DFT results

Within HSE06, the (010) surface of BaHOCl [Pnma] (7.1 Å film) is found to have an ionization potential of 6.4 eV.
the S3 Se1 Sn1 Ti1(1 1 0) surface [No. 44] (15.1 Å film) was studied in HSE06, where its ionization potential equals 6.5 eV.
the Al2 S1 Se2(1 0 0) surface [No. 44] (11.4 Å film) was studied in rMS-RPBEl, where its ionization potential equals 6.4 eV.
the Ba2 H6 Os1(1 1 1) surface [No. 225] (4.6 Å film) was studied in N12-SX, where its ionization potential equals 2.9 eV.
Within PBEsol+D3(BJ), the (1 1 0) facet of Li₂O (lithia) [No. 225] (14.6 Å film) is found to have an ionization potential of 5.0 eV.
An ultrathin sheet of Al1 Au1 Br3 Cl1 was studied in r2SCAN (remark: doubtful), where its ionization potential equals 7.0 eV.
the Cd1 Hg1 Mg2 Te4(11-20) surface [No. 156] (6.9 Å film) was studied in r2SCAN, where its ionization potential equals 5.7 eV.
The (100) surface of Ga2Al3As3Sb2 [Imm2] (8.3 Å film) was studied in LDA, where its ionization potential equals 4.9 eV.